Sc4Cu3AgO8 [No. 44] by PBEsol → excess enthalpy over a mechanical mixture of P63/mmc ScCuO2 and P63/mmc ScAgO2 6.371 meV per atom